Calculated properties

formula  symmetry  case  method  remark  result
gas-phase reaction CoCp(CO) + SiF(OH)(OSiH3)2 → CoH(OSiF(OSiH3)2)Cp(CO)  -  second reactant: a molecular model of a silanol beside a fluoride; surface modeled: silica  ωB97M-V//ωB97X-D3(BJ)  not checked against measurements; a species has a lower, rearranged form  reaction enthalpy at 298 K 2.6 kJ/mol; Gibbs energy of reaction at 100 °C and 1 bar 89.1 kJ/mol; Gibbs energy of reaction at 200 °C and 1 bar 112.7 kJ/mol; Gibbs energy of reaction at 300 °C and 1 bar 136.3 kJ/mol; Gibbs energy of reaction at 400 °C and 1 bar 159.7 kJ/mol
ZnGaInO4  P2/m  H_i-Li_Zn, cation-ordered structure, total magnetic moment 1 μB for q = +1 and 0 μB for q = 0  HSE06 + one-dimensional multiphonon theory  other routes probably dominate; such values missed their lab check badly, and real capture can be far faster  direct multiphonon capture cross-section at 300 K (electron capture at charge +1) 2e-23 cm²; direct multiphonon capture cross-section at 450 K (electron capture at charge +1) 3.3e-22 cm²; direct multiphonon capture coefficient at 300 K (electron capture at charge +1) 4.6e-16 cm³/s; activation energy of the capture cross-section near 300 K (electron capture at charge +1) 0.17 eV
monoclinic (P21/c) ZrO2 with Mg on 3.12% of the cation sites and Mo on 3.12% of the cation sites  -  stress-free, one quasi-random Zr30MgMoO64 cell  r2SCAN+rVV10  -  mean Born effective charge of Mg 2.41 e; mean Born effective charge of Zr 5.32 e; mean Born effective charge of Mo 6.43 e; mean Born effective charge of O -2.63 e
gaseous Co(SiH3)(CO)3  -  name: tricarbonyl(silyl)cobalt  ωB97M-V//ωB97X-D3(BJ)  -  electronic energy of the triplet relative to the singlet 0.33 eV
Ir(111)-(2×2) with 0.25 ML of O in fcc sites  -  Si atom (in Cl3Si; bonded to 3 Cl, and to O of the surface) of reacted Si2Cl6 (split into Cl2Si (on Ir and O), Cl3OSi (with O from the slab, on Ir) and Cl (on Ir)), surface coverage 0.98 nm⁻²  r2SCAN+rVV10  other products may be lower  shortest bond length Si-Cl 2.01 Å; longest bond length Si-Cl 2.08 Å; bond length Si-O (to the surface) 1.60 Å; height above the adsorbate-free surface's top heavy atom 2.5 Å
gas-phase reaction Pt(CH3)2(cod) → Pt(cyclo[CH2CH2CHCHCH2CHCHCH])(CH3) + CH4  -  cod: 1,5-cyclooctadiene  ωB97M-V//PBE0-D3(BJ)  this method missed its lab check on main-group barriers; a bond opens before this saddle, over an unknown barrier  activation enthalpy at 298 K (one step) 226.3 kJ/mol
α-cristobalite SiO2(101) with 4.9 single silanols per nm²  -  etch step (*O)3SiCl + HF(g) → (*O)2SiClF + *OH (HF breaking the Si-O back bond), 1.63 nm² cell  HSE06-D3(BJ)//r2SCAN+rVV10  -  calculated gap of the thin slab with its surface states (before the step) 7.70 eV; highest occupied level of the slab (before the step, relative to vacuum) -9.13 eV; lowest unoccupied level of the slab (before the step, relative to vacuum) -1.43 eV; calculated gap of the thin slab with its surface states (at the transition state) 7.21 eV; calculated gap of the thin slab with its surface states (with the products adsorbed) 7.63 eV
yttrium-doped tetragonal ZrO2 (space group P42/nmc) with Y on 6.25% of its cation sites and compensating vacancies on 1.56% of its O sites  -  polar-phase (111) in-plane lattice, ε∥ = -2%, this phase in its lowest-energy epitaxial orientation, single quasirandom Zr30Y2O63 supercell  DFT (LDA)  not checked against measurements  shortest edge of the pseudocubic cell 5.020 Å; middle edge of the pseudocubic cell 5.031 Å; longest edge of the pseudocubic cell 5.096 Å
(0001) surface of graphite  -  one impact of a neutral 30 eV Ar atom, normally incident, aimed 0.70 Å from one top-layer C atom and 0.72 Å from another, substrate temperature 0 K, depths relative to the highest substrate atom, negative above it  r2SCAN molecular dynamics  one trajectory, not a mean  kinetic energy of the slab (at 71 fs) 9.08 eV; kinetic energy of the slab (at 96.4 fs) 13.50 eV; kinetic energy of the slab (at 118 fs) 13.15 eV; kinetic energy of the slab (at 137.3 fs) 15.63 eV; kinetic energy of the slab (at 156.9 fs) 14.80 eV; kinetic energy of the slab (at 198.5 fs) 10.43 eV
gas-phase dissociative electron attachment e⁻ + BH2Me → BHMe + H⁻  -  -  PBE0-D3(BJ)//ωB97X-D3(BJ)  not checked against measurements  thermochemical threshold energy at 0 K 3.67 eV
amorphous In-Ga-Zn-O (In:Ga:Zn = 3:1:2)  -  O atom (neighbours Ga at 1.84 Å (which has 4 O), Zn at 2.04 Å (5 O), In at 2.15 Å (6 O), In at 2.39 Å (5 O); 2.96 Å from the defect) at an O vacancy (charge +1; the missing O was bonded to 3 In; nearest metals In at 2.0 Å, In at 2.0 Å, In at 2.2 Å, Ga at 3.5 Å and Zn at 3.7 Å)  DFT-r2SCAN  a learned potential made the glass; this form is never the stable one in HSE06  net s spin on the atom (in its PAW sphere) 0.005 electrons; net p spin on the atom (in its PAW sphere) 0.040 electrons
SrTiO3 (perovskite, 4 f.u. cell, 1 Hf in place of Ti)  -  (111) layer, 0% equibiaxial strain, P1 space group, pc axes a ≤ b ≤ c  DFT-PBEsol  not checked against measurements; for one orientation of the dopants; the cell is polar, so this may be a frozen ferroelectric's response; omits the quantum motion that keeps real SrTiO3 non-polar; includes local shifts around the defects  ionic polarization from formal charges 13.6 μC/cm²
one Pd atom on free-standing pristine monolayer 1H-WSe2, at 4% biaxial tension  -  -  rev-vdW-DF2 on r2SCAN+rVV10 geometries  the same calculation in r2SCAN+rVV10 missed its lab check  binding energy (at its deepest site, against the free atom, positive if bound) 2.23 eV; energy relative to the free atom (at the transition state for passing through) -0.01 eV
gas-phase DI process e⁻ + Pt(PF3)3 → 2e⁻ + Pt(PF3)2⁺ + PF3  -  -  PBE0-D3(BJ)//ωB97X-D3(BJ)  not checked against measurements  thermochemical threshold energy at 0 K 9.98 eV
HfO2  Pca21  Cd on Hf's site  DD-RSH-CAM  this charge state isn't settled  distance from the Cd atom to its nearest neighbour, O (charge +2) 2.15 Å; displacement of the Cd atom from the lattice site (charge +2) 0.12 Å
NiSi  Pnma  migration of the F interstitial, along the migration path, F displaces a host Si atom and occupies its site  RPBE on rescaled r2SCAN geometries  not checked against measurements  migration barrier for diffusion in three dimensions (without zero-point energy) 0.72 eV; migration barrier for diffusion in three dimensions (with zero-point energy from r2SCAN) 0.68 eV